Calculated properties

GaP by DFT-PBE -> static k value 12.9; vs measured: static permittivity 11.1 (zincblende, 298 K)
Mg₃S₂Se (space group P-6m2, hexagonal) by DFT-PBEsol -> static k value 16.9